CeHfF₇ (P2₁, no. 4) was studied in DFT (r2SCAN), where its shear modulus G equals 25 GPa and its Young's modulus of elasticity equals 63 GPa.
Within DFT (r2SCAN), PrB2C2 (P4/mbm) is found to have a shear modulus G of 126 GPa and a Young's modulus of elasticity of 304 GPa.
Within DFT (r2SCAN), ReOsAl₃Si (P4/mmm, no. 123) is found to have a shear modulus G of 167.6 GPa and a Young's modulus of elasticity of 399 GPa.
Within DFT (r2SCAN), Gd₂NiSnO₆ (P2₁/c, no. 14) is found to have a shear modulus G of 71 GPa and a Young's modulus of elasticity of 188 GPa.
Within DFT-PBE, ReBeB (Pnma) is found to have a shear modulus G of 186 GPa and a Young's modulus of elasticity of 460 GPa.
Sc2Pt3In (P-3m1) was studied in DFT (r2SCAN), where its shear modulus G equals 35 GPa and its Young's modulus of elasticity equals 98 GPa.
ScAgSn (F-43m, no. 216) was studied in DFT (r2SCAN), where its shear modulus G equals 25 GPa and its Young's modulus of elasticity equals 67 GPa.
Pt₂Si (diplatinum silicide) (I4/mmm, no. 139) was studied in DFT-PBE, where its shear modulus G equals 68 GPa and its Young's modulus of elasticity equals 183 GPa.
Within DFT (r2SCAN), BaAuP (P63/mmc) is found to have a shear modulus G of 38 GPa and a Young's modulus of elasticity of 94 GPa.
CoPdAs (P-62m, no. 189) was studied in DFT (r2SCAN), where its shear modulus G equals 61 GPa and its Young's modulus of elasticity equals 165 GPa.
NaCr₂O₄ (P2₁/m, no. 11) was studied in r²SCAN+rVV10, where its shear modulus G equals 46 GPa and its Young's modulus of elasticity equals 119 GPa.
RbInMo₂O₈ (rubidium indium molybdate) (P-3m1, no. 164) was studied in DFT (r2SCAN), where its shear modulus G equals 17.7 GPa and its Young's modulus of elasticity equals 45 GPa.